* am-InGaZnO4, In atom (neighbours O at 2.10, 2.10, 2.12, 2.21, 2.29 and 2.40 Å; nearest metal Ga at 2.90 Å), quenched sample no. 5, free of defects: r²SCAN (remark: not checked against measurements; a learned potential made the glass) initial-state In 1s core-level binding energy shift relative to the In average in the defect-free film 0.02 eV
* amorphous In-Ga-Zn oxide (In:Ga:Zn = 5:1:3), In atom (neighbours O at 2.10, 2.12, 2.13, 2.13 and 2.17 Å; nearest metal Zn at 2.94 Å; 2.32 Å from the defect) at an O vacancy (charge +2; the missing O was bonded to 2 In, 1 Ga and 1 Zn; nearest metals In at 2.3 Å, In at 2.3 Å, Zn at 2.5 Å, Ga at 2.9 Å and In at 3.3 Å): r²SCAN (remark: not checked against measurements; a learned potential made the glass; the structure isn't a minimum in HSE06; includes a lasting rearrangement of the glass; without the cell's charged background, about 0.2 eV higher per unit of positive charge; with the core hole its sign may differ) initial-state In 1s core-level binding energy shift relative to the In average in the defect-free film 0.33 eV, defect-induced initial-state shift in the In 1s binding energy of the same atom 0.42 eV